Simulation summary

## amorphous InGaZnO4 (cooled at 3 K/ps), O atom (bonded to 2 Ga and 2 Zn at 1.88 to 2.17 Å), defect-free, quenched sample 6
HSE06 on r²SCAN geometries results
remark: such values missed their lab check; a learned potential made the glass
quadrupole coupling C_Q of ¹⁷O: 3.51 MHz

## HCHO* dissociation to HCO* + H* on F/Mo(110) with 10.7 F atoms/nm², 1.12 nm² of surface per periodic cell
r²SCAN+rVV10//rev-vdW-DF2 results
remark: not checked against measurements; the layer rearranges into a higher form than its reference, and a lower one may exist; the layer has a lower arrangement that the search missed
reaction energy (each species adsorbed separately): -0.52 eV